Simulation summary

ordered Zn0.75Cd0.25O (Pm-3m) by GGA-PBEsol (remark: doubtful: the cell and its end members may not have kept one structure) => ΔH_mix relative to CdO (Fm-3m) and ZnO (Fm-3m) 94.31 meV per atom